With r2SCAN+rVV10, we obtain for Pb(OH)Br [#12] a density of 6.71 g/cm³, an energy above competing phases of -40 meV/atom and a cohesive energy of 3.63 eV/atom. Experimentally, Pb(OH)Br (rhombic (laurionite-type, bromolaurionite), Pnma) has a density of 6.721 g/cm³ (single crystal, 292 K, printed as specific gravity).

With r2SCAN+U, we obtain for SnV2O6 [#12] a density of 5.57 g/cm³ and an energy above competing phases of 44 meV/atom.

Calculations on Ti5Ru3 [#123] with r²SCAN yield a density of 7.48 g/cm³, an energy above competing phases of 28 meV/atom, a cohesive energy of 5.91 eV/atom and a states at Fermi level of 0.75 per eV per atom.

Calculations on Sc4GeS3 [#65] with r²SCAN yield a density of 3.89 g/cm³, an energy above competing phases of 13 meV/atom and a states at Fermi level of 0.36 per eV per atom.

Calculations on YMgAl [#189] with r²SCAN yield a density of 3.27 g/cm³, an energy above competing phases of -18 meV/atom, a cohesive energy of 3.51 eV/atom and a states at Fermi level of 0.16 per eV per atom.

Calculations on Ag2AsSe3 [#44] with r2SCAN+rVV10 yield a density of 5.80 g/cm³, an energy above competing phases of 54 meV/atom, a cohesive energy of 2.99 eV/atom and a states at Fermi level of 0.48 per eV per atom.

Calculations on Ni2FeTi3(PO4)6 [#146] with r2SCAN+U yield a density of 3.41 g/cm³ and an energy above competing phases of 29 meV/atom.

With r²SCAN, we obtain for Ba2Ga3Sn [Fmmm] a density of 5.48 g/cm³, an energy above competing phases of -6 meV/atom, a cohesive energy of 3.29 eV/atom and a states at Fermi level of 0.29 per eV per atom.